{"formula": "α-cristobalite SiO2(101) with 4.9 NH2 per nm²", "case": "etch step (*O)3Si(NH2) + HCl(g) → (*O)2SiCl(NH2) + *OH (HCl breaking the Si-O back bond), 1.63 nm² cell", "xc": "HSE06-D3(BJ)//r²SCAN+rVV10 with a ωB97M-V cluster correction", "remark": "r2SCAN+rVV10 missed its lab check on barriers; a higher saddle may lie on the way; a proton is already shared or passed in the adsorbed state; the surface is metastable, as it has a lower form", "ΔE‡ relative to the adsorbed reactants [eV]": 1.77}